How well do first-principles methods describe KSb4F13 (I-4)?

Lattice constant a
- calculated, HSE06: 9.843 Å
- expt.: 9.636 Å (X-ray diffraction)

Lattice constant c
- calculated, HSE06: 6.379 Å
- expt.: 6.365 Å (X-ray diffraction)

Density
- calculated, r2SCAN: 4.42 g/cm³
- expt.: 4.32 g/cm³ (measured density)